Relaxed structures from a DFT study of a Si dangling bond (backed by two Si and one O) near the interface of La-doped HfO2/SiO2 on Si(001)

They can include metastable forms and reference structures, such as a clean host or a free molecule. Learned potentials proposed many of the starting structures, and made any amorphous part.

A reaction's end (H4Hf29La4O128Si122, charge +1, net moment 1 μB), relaxed in HSE06:
287
Lattice="10.8885 0 0 0 10.8885 0 -0.2157 0.2866 38.3443" pbc="T T T"
Si 7.344 1.493 0.156
Si 6.426 6.595 0.322
Si 3.553 9.467 0.288
Si 9.244 3.962 0.464
Si 4.297 4.345 0.517
Si 1.638 7.008 0.465
Si 9.934 10.027 0.515
Si 0.674 0.943 0.619
Si 5.529 2.618 1.495
Si 5.316 8.317 1.513
Si 8.01 5.502 1.702
Si 10.876 8.205 1.661
Si 2.497 0.027 1.773
Si 8.243 0.088 1.806
Si 10.748 2.77 1.818
Si 2.774 5.518 1.857
Si 4.033 1.408 2.928
Si 6.722 4.048 3.03
Si 9.44 6.869 2.984
Si 6.723 9.587 2.951
Si 1.312 4.133 3.071
Si 4.085 6.978 3.097
Si 9.438 1.479 3.247
Si 1.254 9.528 3.167
Si 5.36 0.049 4.334
Si 8.081 8.226 4.345
Si 2.695 2.757 4.37
Si 5.398 5.494 4.374
Si 10.803 5.511 4.373
Si 10.813 0.05 4.49
Si 8.044 2.812 4.516
Si 2.667 8.223 4.482
Si 4.012 4.15 5.733
Si 6.768 6.843 5.742
Si 1.334 1.412 5.781
Si 6.68 1.394 5.776
Si 9.463 4.173 5.784
Si 1.281 6.839 5.769
Si 4.035 9.607 5.772
Si 9.42 9.567 5.764
Si 2.682 0.056 7.146
Si 5.344 2.786 7.115
Si 10.824 2.785 7.107
Si 2.643 5.475 7.11
Si 8.116 5.519 7.145
Si 5.389 8.211 7.092
Si 10.816 8.225 7.102
Si 8.072 10.928 7.112
Si 4.018 6.848 8.45
Si 4.005 1.437 8.501
Si 9.444 1.41 8.453
Si 1.288 4.131 8.479
Si 6.734 4.129 8.467
Si 9.483 6.882 8.48
Si 1.297 9.573 8.476
Si 6.725 9.576 8.472
Si -0.052 0.08 9.812
Si 5.393 0.082 9.825
Si 8.062 2.741 9.83
Si 2.614 2.764 9.847
Si -0.054 5.513 9.824
Si 5.373 5.492 9.82
Si 2.662 8.192 9.826
Si 8.111 8.235 9.806
Si 9.47 4.106 11.112
Si 6.79 6.834 11.145
Si 4.034 9.591 11.136
Si 9.443 9.636 11.137
Si 1.277 1.415 11.245
Si 3.999 4.113 11.166
Si 1.311 6.839 11.22
Si 6.694 1.423 11.268
Si 5.484 8.288 12.438
Si 8.106 5.402 12.476
Si 10.779 8.253 12.457
Si 2.718 10.934 12.541
Si 5.237 2.761 12.624
Si 10.766 2.815 12.563
Si 2.622 5.376 12.578
Si 8.135 10.972 12.573
Si 4.239 6.713 13.627
Si 9.48 6.801 13.744
Si 1.171 9.712 13.792
Si 6.686 4.114 13.885
Si 6.792 9.6 13.922
Si 9.391 1.524 13.977
Si 1.286 4.01 14.041
Si 3.892 1.397 14.098
H 3.474 7.914 14.321
Si 0.26 0.515 15.099
Si 0.227 5.794 15.096
Si 7.963 7.92 15.089
Si 5.672 5.772 15.192
Si 2.212 8.248 15.231
Si 5.614 0.264 15.259
Si 7.742 2.6 15.328
Si 1.979 2.163 15.431
O 1.443 6.869 15.424
O 6.806 6.878 15.623
O 6.684 1.411 15.749
O 8.892 8.37 16.349
H 10.762 10.834 16.406
O 3.027 8.629 16.548
O 10.537 5.458 16.562
O 5.041 10.365 16.567
O 8.192 3.418 16.662
O 2.008 2.381 17.082
Si 3.789 9.792 17.399
O 2.716 10.92 17.684
Si 8.921 8.312 17.959
Si 8.123 3.97 18.189
Si 10.535 5.63 18.156
Si 1.919 1.29 18.33
O 7.232 5.317 18.336
O 9.46 9.737 18.429
O 9.897 7.104 18.537
O 7.442 7.969 18.483
O 0.386 0.798 18.579
O 9.616 4.406 18.664
O 1.118 5.598 18.806
O 4.32 9.133 18.756
O 7.495 2.803 19.077
O 5.204 6.711 19.094
Si 6.822 6.635 19.201
Si 10.334 10.672 19.436
O 2.563 1.726 19.726
Si 4.288 7.856 19.779
O 5.713 0.999 19.903
O 2.818 7.218 20.031
O 3.226 4.666 20.15
Si 2.063 5.778 20.116
O 0.362 9.565 20.226
Si 6.567 2.293 20.297
O 9.394 0.575 20.438
O 5.608 3.58 20.691
O 7.311 6.674 20.731
O 2.915 9.871 20.854
O 5.139 8.487 21.023
Hf 4.775 10.621 21.112
O 0.581 3.11 21.265
Si 4.282 4.3 21.326
O 1.068 5.668 21.412
La 9.955 7.426 21.529
Si 1.448 9.776 21.465
O 7.482 2.113 21.622
O 9.502 5.026 21.562
Hf 2.119 1.971 21.696
O 8.5 9.195 21.662
Si 0.043 4.423 21.982
Hf 8.401 0.297 22.132
O 4.936 5.573 22.073
O 1.104 0.295 22.201
O 3.92 0.935 22.366
O 3.473 3.419 22.395
Hf 6.811 8.322 22.352
O 1.113 8.543 22.406
O 6.36 10.424 22.358
La 7.345 4.633 22.468
O 7.856 6.819 23.151
O 9.659 0.574 23.569
O -0.016 4.163 23.563
O 2.676 6.815 23.671
O 10.237 7.473 23.782
O 5.311 8.132 23.833
O 1.954 1.986 23.92
Hf 4.51 6.366 23.928
O 5.785 2.509 24.11
Hf 3.995 1.744 24.263
O 7.569 9.118 24.347
O 6.203 5.122 24.436
Hf 1.195 7.868 24.431
Hf 0.487 0.811 24.582
O 1.366 9.912 24.949
Hf 8.662 7.496 24.999
O 4.191 10.791 25.036
Hf 5.883 9.712 25.311
O 0.823 6.038 25.427
Hf 10.721 4.306 25.536
O 9.016 5.507 25.597
O 10.396 2.164 25.761
Hf 6.016 3.656 25.778
O 4.187 5.877 25.863
O 4.224 2.689 26.201
O 2.246 7.936 26.294
O 9.823 8.496 26.281
O 7.725 2.978 26.414
O 4.804 8.659 26.595
Hf 2.778 9.874 26.58
O 1.941 0.889 26.673
O 6.674 10.881 26.688
O 1.521 4.019 26.814
Hf 2.323 5.945 26.793
O 7.42 7.402 26.825
O 6.325 5.04 27.339
Hf 5.396 6.852 27.372
Hf 9.17 1.989 27.465
O 9.883 4.101 27.547
Hf 8.305 5.458 27.555
Hf 3.206 1.972 27.845
O 9.682 10.92 27.78
Hf 9 8.804 28.037
O 4.068 10.881 27.972
O 3.794 5.958 28.301
O 1.083 6.145 28.411
O 1.716 9.574 28.431
Hf 6.15 0.342 28.568
O 9.228 6.817 28.708
O -0.134 2.145 28.819
Hf 0.683 4.064 28.814
O 7.605 1.793 28.959
O 5.03 2.112 29.079
O 7.41 9.608 29.07
O 2.517 3.378 29.157
Hf 0.342 11.064 29.205
O 5.771 7.223 29.317
O 8.023 4.654 29.44
O 10.346 9.165 29.521
O 2.265 0.923 29.584
Hf 1.14 7.74 29.716
O 3.197 8.012 29.839
Hf 3.243 10.037 29.984
Hf 6.696 3.301 30.156
O 5.249 10.201 30.169
Hf 4.121 6.171 30.252
O 5.094 4.429 30.533
O -0.053 4.637 30.664
Hf 6.458 8.618 30.661
Hf 9.085 5.896 30.819
O 2.171 5.769 30.852
O 8.103 7.617 30.922
O -0.173 7.145 31.037
O -0.1 0.54 31.201
La 3.575 2.359 31.162
O 1.492 9.262 31.202
O 6.093 2.017 31.669
O 1.178 2.904 31.769
Si 1.33 4.678 31.815
O 5.1 7.426 31.768
O 7.856 4.274 31.851
O 3.339 10.903 31.869
La 9.762 8.948 32.015
Si 0.046 1.798 32.211
O 9.443 2.358 32.328
O 7.255 9.585 32.485
O 2.937 4.303 32.567
O 9.263 6.562 32.948
Si 8.472 3.402 33.077
Hf 2.286 9.707 33.069
O 0.647 5.228 33.163
Si 6.023 1.97 33.291
Si 4.622 7.438 33.333
O 3.099 7.947 33.373
O 4.814 3.036 33.635
O 0.517 1.333 33.714
O 5.78 0.461 33.819
Si 3.97 4.45 33.799
O 4.779 5.868 33.774
O 7.372 2.57 33.918
Si 10.138 5.616 33.885
O 0.297 9.729 33.883
Si 6.477 9.859 33.888
O 5.5 8.565 34.111
O 9.3 4.25 34.151
O 3.055 10.674 34.631
Si 0.044 11.079 34.789
O 3.256 4.438 35.219
O 7.388 9.88 35.242
O 9.425 0.517 35.285
O 10.511 6.189 35.344
Si 2.614 0.401 36.024
O 2.743 2.014 36.065
O 0.996 10.995 36.096
Si 2.499 3.576 36.333
Si 8.243 10.807 36.252
O 0.954 4.064 36.353
Si 0.092 5.406 36.669
O 7.254 0.969 37.047
O 3.467 10.627 37.251
H 6.849 7.4 37.432
O 9.034 9.951 37.391
O 9.691 4.978 37.527
O 0.946 6.477 37.504
H 0.806 1.786 37.65
O 3.154 3.932 37.747
O 8.012 3.114 38.222
O 5.099 5.744 38.214
O 2.418 8.46 38.25
